TASK run on oxygen vacancy with 2 incorporated hydrogen atoms near the interface of amorphous ZrO2 on amorphous Al2O3, 0.1 Å into the amorphous Al2O3 from interface 1 (remark: one site in one model; the passivant doesn't stay bonded at the defect; includes a wider rearrangement of the stack; the same calculation in HSE06 missed its lab check) finished: (+4/+2) charge transition level above the a-ZrO2 VBM = 2.41 eV